Simulation summary

According to r2SCAN, Li3TlZn4F12 [Im-3] has a calculated band gap of 4.78 eV.
According to r2SCAN, ZrNiPt [Cmcm] has a second-order elastic constant C11 of 289 GPa, a second-order elastic constant C12 of 185 GPa, a second-order elastic constant C13 of 131 GPa, a second-order elastic constant C22 of 230 GPa, a second-order elastic constant C23 of 133 GPa and a second-order elastic constant C33 of 370 GPa.
According to r2SCAN, Ti2NbBi [P4/mmm] has an interband ε_2 at 0.5 eV of 46, an interband ε_2 at 0.75 eV of 43, an interband ε_2 at 1 eV of 37, an interband ε_2 at 1.25 eV of 35, an interband ε_2 at 1.5 eV of 36 and an interband ε_2 at 2 eV of 26.
At the r2SCAN level, recoil-free γ-ray resonance absorption by ruthenium-99 in La8RuAu5 [I-4] shows a Ru Mössbauer isomer shift with respect to ruthenium metal of 0.26 mm/s, an eQV_zz(Ru) of -1.53 mm/s, a V_zz(Ru) of -19.8 ×10²¹ V/m² and a ruthenium electric field gradient (EFG) asymmetry parameter of 0.00.